compound, space group, functional, result
tetragonal Ag5 Sc4 Sr1, "P4/mmm, #123", r²SCAN, hyperbolic bandwidth 0.00 eV; avg. Im ε_inter for λ from 800 to 2500 nm 22
orthorhombic Ce1 In4 Pd1, "Cmcm, #63", r²SCAN, V/N 23.8 Å³ per atom
trigonal F6 K1 Na1 Sn1, "P312, #149", r²SCAN, electron effective mass m* 0.76 m_e
monoclinic C15H7NO3, "P21, #4", r²SCAN+rVV10 shifted to the HSE06 gap, long-wavelength refractive index 2.12; ε∞ 4.49; index of refraction n for 589 nm light 3.08; double refraction at long wavelengths 0.556; optical birefringence at 589 nm 2.206; lowest photon energy with direct absorption coefficient α_dir ≥ 1 μm⁻¹ 2.12 eV
monoclinic Cu1 Hf2 P1, "P21/m, #11", r²SCAN, (ρλ)_max (worst transport axis) 36.2 ×10⁻¹⁶ Ω m²
hexagonal Ni1 Sb1 Sc1, "P63/mmc, #194", r²SCAN, avg. Im ε_inter for λ from 800 to 2500 nm 24
tetragonal Co1 Fe1 Ir2, "I-4m2, #119", r²SCAN, σ_abs/V for a small spherical nanoparticle in water at λ = 400–700 nm 7.7 μm²/μm³; σ_abs/V for a small spherical nanoparticle in water at λ = 700–1350 nm 3.3 μm²/μm³
tetragonal Ag1 Dy1 Se2, "I41md, #109", r²SCAN, V/N 24.6 Å³ per atom
orthorhombic Pd2 Se3, "Cmcm, #63", r²SCAN+rVV10, hole eff. mass (a direction) 0.26 m_e; mh* along b 2.5 m_e; mh* along c 6.5 m_e
rhombohedral Cl8 Ga2 Li1 Tl1, "R-3, #148", r²SCAN+rVV10, V/N 24.4 Å³ per atom
tetragonal Al1 In1 Sc1 Zr1, "P4mm, #99", r²SCAN, EFG Vzz (Sc) 0.27 ×10²¹ V/m²; Sc quadrupolar asymmetry parameter ηQ 0.00; magnitude of the Sc quadrupole coupling constant 1.45 MHz; maximum scandium nuclear quadrupole resonance (NQR) frequency 0.310 MHz; EFG Vzz (Zr) 3.20 ×10²¹ V/m²; Zr quadrupolar asymmetry parameter ηQ 0.00
Ca2Au4GaAl3, P-4m2, r²SCAN, DOS at EF with SOC 0.39 per eV per atom
triclinic C4 F2 O2 Tl1, "P-1, #2", r²SCAN, shear modulus μ 7.5 GPa; E-modulus 20.2 GPa; transverse contraction ratio 0.34; mass per unit volume 4.40 g cm⁻³; K 14.2 GPa; A^U 5.3
tetragonal Co2 Mn1 W1, "P4/mmm, #123", r²SCAN, bare intraband plasma frequency ħω_p 4.30 eV; minimum unscreened ħω_p over polarizations 3.96 eV; lowest volume plasmon energy Ep 16.49 eV; absorptance averaged over the solar spectrum in the opaque limit 46 %; VLT (10 nm film) 16 %; hyperbolic bandwidth 0.00 eV
rhombohedral Br6 K1 Tl2 U1, "R3, #146", r²SCAN+U shifted to the HSE06 gap, lowest photon energy with direct absorption coefficient α_dir ≥ 1 μm⁻¹ 3.08 eV; calculated absorption onset relative to the band gap 0.04 eV; lowest photon energy with direct absorption coefficient α_dir ≥ 10 μm⁻¹ 3.50 eV; α at 589 nm (direct transitions only) 0.00 per μm; ideal solar cell efficiency for a 0.5 μm thick absorber with direct absorption only 3.5 %
hexagonal Ga3 Ho1, "P63/mmc, #194", r²SCAN, (ρλ)_max (worst transport axis) 19.5 ×10⁻¹⁶ Ω m²